1. Tl2CoFeO6 (R3, No. 146): r²SCAN+U site magnetic moment (max.) 3.96 μB, saturation magnetic polarisation J<sub>s</sub> 0.53 T, energy gain of the FM state over the most stable alternative spin configuration 20 meV per magnetic atom
2. IrAg<sub>2</sub>Cl<sub>6</sub> (R-3, #148): vdW-DF3-opt2 average volume per atom 22.1 Å3/atom
3. Cr3Al2Si4 (C2): DFT (r2SCAN) magnetic moment 0.22 Bohr magnetons per atom
4. CNOF5 (Pm): rev-vdW-DF2 crystallographic density D<sub>x</sub> 1.93 g/cc, formation energy ΔE<sub>cp</sub> relative to the most competing phases 12 meV per atom
5. SnAuLi (P6<sub>3</sub>/mmc, #194): anisotropic Eliashberg theory in PBEsol anisotropic Eliashberg T<sub>c</sub> 1.2 K
6. Nb<sub>2</sub>NCl<sub>2</sub> (R-3m, #166): DFT (r2SCAN) root mean square Fermi velocity 3.39 10⁵ m/s, average in-plane plasma frequency (r2SCAN) 4.16 eV
7. Rh<sub>3</sub>ThB (Pm-3m, #221), temperature: 300: PET-OMat, anharmonic (SCPH), on a structure that the potential relaxed and DFT didn't static frequency of the softest supercell mode at room temperature from SCPH with an MLIP 37 cm-1, static frequency of the softest cell-doubling mode at room temperature (SCPH, machine-learned potential) 60 cm-1, degree of anharmonicity at room temperature with zero-point vibrations included (SCPH, ML potential) 0.22, F<sub>vib</sub>(300 K, SCPH, MLIP) -19.3 meV per atom, minimum T with no imaginary phonon modes (SCPH + MLIP) 0.0 K
8. Hf4Ti2C (R-3m): PBEsol+Gutzwiller Gutzwiller mass enhancement m*/m 1.02, Sommerfeld coefficient γ per formula unit in the Gutzwiller approximation 11.5 mJ/(mol K²), RMS local magnetic moment along one axis on the most magnetic site (Gutzwiller approximation) 1.51 μB
9. RhAlSb<sub>2</sub>O<sub>8</sub> (Imm2, #44): a learned potential, at 300 K with vibrations, on a structure that the potential relaxed and DFT didn't vibrationally corrected equilibrium volume at room temperature (machine learning interatomic potential) 10.57 Å3/atom
10. Mg2PI (R-3m): r²SCAN+rVV10 electron density-of-states effective mass 2.279 m0, minimum directional electron effective mass 0.33 m0, electron effective mass in the heaviest direction 4.048 m0, energy separation to the next conduction band at the CBM 0.14 eV, valence-band DOS effective mass 2.249 m0, m<sub>h</sub>* along the lightest direction 0.357 m0
11. BaBr<sub>2</sub>F (Cmce, #64): r²SCAN+rVV10 pressure dependence of the mean index of refraction d⟨n⟩/dP 29.63 10⁻³ per GPa, maximum stress-optic constant C 48.33 per TPa, max. AOFM for longitudinal acoustic waves 146.6 10⁻¹⁵ s³/kg, largest Brillouin scattering figure of merit n⁷p²/ρv 1799 10⁻⁹ m² s/kg
12. NaScTi2O6 (Pmn21): hybrid DFT (HSE06) high-frequency dielectric constant 5.12, minimum optical phonon frequency at q = 0 -120 cm-1, highest zone-centre phonon wavenumber with the longitudinal-optical (LO) correction 862 cm-1
13. sodium tantalum oxide (R3c, #161): DD-r²SCANH with spin-orbit coupling theoretical VBM–CBM gap 5.09 eV; vs experimental value: NaTaO3 (perovskite): band gap 4.0 eV (undoped photocatalyst)
14. Ca2NbN3 (P-1): hybrid DFT (HSE06) theoretical min. direct gap 2.41 eV
15. MnLiB<sub>4</sub> (P6/mmm, #191): DFT (r2SCAN) crystallographic density D<sub>x</sub> 3.46 g/cc, formation energy ΔE<sub>cp</sub> relative to the most competing phases 100 meV per atom, cohesive energy E<sub>c</sub> 5.17 eV/atom, density of states at the Fermi level 0.23 per eV per atom
16. Tl<sub>2</sub>MgSr (Fm-3m, #225): PBEsol, quasi-harmonic to first order average linear thermal expansion coefficient at room temperature (PBEsol) 24.5 ppm/°C, GGA-PBEsol mean Grüneisen coefficient at room temperature 1.73, (∂P/∂T)_V at room temperature from PBEsol 2.58 MPa/K
17. BaSbO3Br (R-3): an independent-particle absorption spectrum (r²SCAN, shifted to HSE06's gap) (remark: by direct transitions alone, 0.08 eV above the indirect gap) photon energy at α = 1 × 10⁴ cm⁻¹ 4.24 eV
18. potassium peroxydicarbonate (P-1, #2): evGW0 theoretical VBM–CBM gap 9.28 eV
19. InZnPdCe (F-43m, #216): DFT-PBE magnetic moment 0.00 Bohr magnetons per atom
20. BiCdTbTe (P3m1, #156): hybrid DFT (HSE06) (remark: 4f levels left out) theoretical min. direct gap 1.15 eV
21. CuNiSc<sub>2</sub> (Fm-3m, #225): DFT-PBE average volume per atom 16.6 Å3/atom
22. half-Heusler RuTaSb, temperature: 300: Boltzmann equation in PET-OMat, on a structure that the potential relaxed and DFT didn't mean phonon thermal conductivity κ<sub>ph</sub> at room temperature from the Peierls-Boltzmann equation with a learned interatomic potential 14.89 W/m-K, maximum directional lattice thermal conductivity κ<sub>lat</sub> at room temperature (BTE with MLIP force constants) 14.89 W/m-K, lattice thermal conductivity along the least conductive direction at room temperature (BTE, machine-learned potential) 14.89 W/m-K, anisotropy factor κ<sub>lat</sub>(max)/κ<sub>lat</sub>(min) at room temperature from the BTE with MLIP force constants 1.00, average lattice thermal conductivity without isotope scattering at room temperature from the Boltzmann transport equation with a machine-learned interatomic potential 15.05 W/m-K, avg. phonon linewidth/frequency (300 K, BTE, ML potential) 0.6 %
23. Mg<sub>2</sub>SrAs<sub>2</sub> (P-3m1, #164): r²SCAN, of the electrons alone, at long wavelengths birefringence 0.026, optical index n 2.728
24. Mo<sub>2</sub>Hg<sub>2</sub>O<sub>7</sub> (P-1, #2), share: 19: PBE0 with 19% exact exchange E<sub>g</sub> (PBE0, α = 19%) 3.58 eV